DFT results

compound, system, theory, remark, layer-resolved out-of-plane cation–anion polar shift (cation layer 1) [Å], layer-resolved out-of-plane cation–anion polar shift (cation layer 2) [Å], layer-resolved out-of-plane cation–anion polar shift (cation layer 3) [Å], layer-resolved out-of-plane cation–anion polar shift (cation layer 4) [Å], layer-resolved out-of-plane cation–anion polar shift (cation layer 5) [Å], layer-resolved out-of-plane cation–anion polar shift (cation layer 6) [Å]
ferroelectric o-phase (Pca21) ZrO2 (111) layer between two grounded Ru (0001) contacts, "6 cation planes thick, hcp Ru strained to fit the film, abrupt single-domain model, polarization counted from cubic fluorite, polarized from bottom to top, with one O vacancy just under cation plane 6 from the bottom (by its place in the cubic fluorite), on a site that is threefold in the bulk, one per 46 Å², neutral cell, planes counted from the interface that the polarization points away from", r²SCAN+rVV10, not checked against measurements, 0.14, 0.16, 0.15, 0.15, 0.15, 0.42